DFT results

AgSi29N40 (space group P1) by DFT-r2SCAN -> largest atomic moment 0.22 μB, magnetisation 0.00 T, lead of parallel spins over the best other order -6 meV per magnetic atom
CuZr15O32 (space group P1, No. 1) by DFT-r2SCAN -> largest atomic moment 0.97 μB, magnetisation 0.00 T, lead of parallel spins over the best other order -3 meV per magnetic atom